[hybrid DFT (HSE06)] GaS (P6₃/mmc), starting prototype: wurtzite: computed band gap = 0.00 eV [expt.: GaS (phase not stated): band gap = 2.5 eV (indirect, bulk)]
[DFT (PBEsol)] PbZn₆S₇ (R3m): formation energy = -0.71 eV per atom
[OFR2] rhombohedral LaGaO₃ (R-3c), +3.6% shear deformation between [0001] and [1-100] (remark: doubtful): hole mass (harmonic mean over directions) = 1.329 m_e
[r2SCAN+rVV10] Sc₃CoAg₂ (Cmmm), (001) biaxial strain, ε∥ = +2.4%, ε⊥ = 0: density of states within about 0.4 eV of the Fermi level = 0.740 states/eV per atom, energy relative to the unstrained cell = 13.84 meV/atom, mean in-plane stress, positive in tension = 4.869 GPa